Computed values

* wurtzite gallium(III) nitride, complex of a beryllium atom occupying a gallium lattice site and a germanium atom occupying a gallium lattice site (BeGa–GeGa), charge 0, atom: Be with 4 N at 1.79 to 1.93 Å, part of the defect: PBEsol ΔSCF on r2SCAN geometries (remark: such values missed their lab check, which had only other elements) ΔE<sub>B</sub>(Be 1s) relative to Be_Ga (q = -1) 0.51 eV
* cubic BAs (F-43m), As on B's site next to Be on B's site, charge +1, atom: Be with 4 As at 2.12 to 2.13 Å, part of the defect: HSE06 ΔSCF on r2SCAN geometries (remark: such values missed their lab check, which had only other elements; one k-point can split like atoms by about 0.3 eV) ΔE<sub>B</sub>(Be 1s) relative to Be_B (q = -1) 0.93 eV
* hexagonal boron nitride, complex of a boron-on-nitrogen antisite and a beryllium atom occupying a boron lattice site (BN–BeB), at the measured lattice, charge +3, atom: Be with 3 N at 1.73 to 1.78 Å and 1 B at 2.00 Å, part of the defect: PBEsol ΔSCF on r2SCAN geometries (remark: such values missed their lab check, which had only other elements) ΔE<sub>B</sub>(Be 1s) relative to Be_B (q = -1) 7.73 eV